First-principles data

HSE06 gives In on Hf's site next to Nb on Hf's site in monoclinic HfO2 (P21/c) (net spin 1 μB at charge +1 and 0 μB at charge 0) (remark: such energies were too low in their lab check) an E_em for electron capture at q = +1 (vertical, if radiative) of 4.06 eV.